Simulation summary

DFT-PBEsol run on adsorbed Zn cluster of size n = 4 on W(110), no chemical reaction with the support (remark: the same calculation in r2SCAN+rVV10 missed its lab check) finished: energy of the heaped or upright form less the flat-lying form = 1.14 eV
r2SCAN+rVV10 run on Cu_6 on Ru(0001)-(2×2)-O (0.25 ML, hcp sites), no chemical reaction with the support (remark: this method missed its lab check; rests on an intact structure that is metastable against reacting with the surface; the slab's magnetism may be an artefact) finished: energy of the heaped or upright form less the flat-lying form = 0.80 eV
DFT-PBEsol run on Cu_4 cluster on α-cristobalite SiO2(101) (4.9 NH2/nm²), no chemical reaction with the support (remark: the same calculation in r2SCAN+rVV10 missed its lab check; may include a change of the surface itself; the surface is metastable, as it has a lower form; the flat form isn't level) finished: energy of the heaped or upright form less the flat-lying form = 0.14 eV
r2SCAN+rVV10 run on In_4/O-TiN(111) (full O layer on the next N sites), no chemical reaction with the support (remark: this method missed its lab check; an idealized termination) finished: energy of the heaped or upright form less the flat-lying form = 0.83 eV
rev-vdW-DF2 run on Ta_n cluster (n = 6) adsorbed on a 1T-phase HfS2 monolayer, no chemical reaction with the support (remark: the same calculation in r2SCAN+rVV10 missed its lab check; rests on an intact structure that is metastable against reacting with the surface) finished: energy of the heaped or upright form less the flat-lying form = -1.89 eV
DFT-PBEsol run on a 6-atom Ti cluster on bare GaN(10-10), unreacted with the surface (remark: the same calculation in r2SCAN+rVV10 missed its lab check; a larger cell may hold a lower, longer shape; rests on an intact structure that is metastable against reacting with the surface) finished: energy of the heaped or upright form less the flat-lying form = -0.90 eV
HSE06+D3(BJ)//r2SCAN+rVV10 run on Ti_6 cluster supported on a MoS2 monolayer, no chemical reaction with the support (remark: the same calculation in r2SCAN+rVV10 missed its lab check; rests on an intact structure that is metastable against reacting with the surface; the program warned about an electronic state) finished: energy of the heaped or upright form less the flat-lying form = 0.06 eV
DFT-PBEsol run on 5-atom Rh cluster on the bare TiC(100) surface, no chemical reaction with the support (remark: the same calculation in r2SCAN+rVV10 missed its lab check; a larger cell may hold a lower, longer shape; rests on an intact structure that is metastable against reacting with the surface) finished: energy of the heaped or upright form less the flat-lying form = 0.58 eV
HSE06+D3(BJ)//r2SCAN+rVV10 run on Mg_4 cluster supported on a WSe2 monolayer, no chemical reaction with the support (remark: the same calculation in r2SCAN+rVV10 missed its lab check) finished: energy of the heaped or upright form less the flat-lying form = 0.13 eV
DFT-PBEsol run on Pt_4 on clean β-Mo2N(001), no chemical reaction with the support (remark: the same calculation in r2SCAN+rVV10 missed its lab check; a much lower form may have been missed) finished: energy of the heaped or upright form less the flat-lying form = 2.26 eV
RPBE run on 2-atom Rh cluster on the bare RuAl(110) surface, no chemical reaction with the support (remark: the same calculation in r2SCAN+rVV10 missed its lab check) finished: energy of the heaped or upright form less the flat-lying form = 2.70 eV
r2SCAN+rVV10 run on Rh_3 cluster supported on a MoSe2 monolayer, no chemical reaction with the support (remark: this method missed its lab check; rests on an intact structure that is metastable against reacting with the surface) finished: energy of the heaped or upright form less the flat-lying form = 0.22 eV
DFT-PBEsol run on Au_6 cluster on the clean α-Al2O3(0001) surface, no chemical reaction with the support (remark: the same calculation in r2SCAN+rVV10 missed its lab check; the flat form isn't level) finished: energy of the heaped or upright form less the flat-lying form = 0.64 eV
rev-vdW-DF2 run on 4-atom Ta cluster on the bare AlN(10-10) surface, no chemical reaction with the support (remark: the same calculation in r2SCAN+rVV10 missed its lab check; the flat form isn't level) finished: energy of the heaped or upright form less the flat-lying form = 0.74 eV
r2SCAN+rVV10 run on a 3-atom Al cluster on Cu(100), unreacted with the surface (remark: this method missed its lab check) finished: energy of the heaped or upright form less the flat-lying form = 1.58 eV
DFT-PBEsol run on Rh_4 on clean β-Si3N4(0001), no chemical reaction with the support (remark: the same calculation in r2SCAN+rVV10 missed its lab check; the surface is metastable, as it has a lower form) finished: energy of the heaped or upright form less the flat-lying form = 0.80 eV